[an optimally tuned hybrid with spin-orbit coupling] GaAlN2 (space group Pmc21): computed Eg = 5.00 eV
[r2SCAN] BiInSn6Te8 (space group R3m) (remark: without spin-orbit coupling): computed Eg = 0.34 eV
[r2SCAN+rVV10] AgAlF4H3N (space group P2_1): computed Eg = 3.02 eV
[DD-r2SCANH with spin-orbit coupling] Ca2CuGa2P3 (space group P-6m2): computed Eg = 0.76 eV
[DD-RSH-CAM] pyrochlore O7Sc2Si2: computed Eg = 7.25 eV
[r2SCAN+rVV10] antiperovskite Ba3OSn: computed Eg = 0.00 eV
[HSE06] K2TiS3 (space group Cmcm): computed Eg = 2.05 eV
[HSE06] C2HfTa (space group R-3m): computed Eg = 0.00 eV
[r2SCAN] CaYO2 (space group R-3m): computed Eg = 0.00 eV
[HSE06] As22MoSe24Te12V (space group P1): computed Eg = 0.72 eV
[HSE06] NaLiSn2N2 (space group Pmc21): computed Eg = 1.70 eV
[HSE06] CuInMg2Te4 (space group I-4): computed Eg = 1.88 eV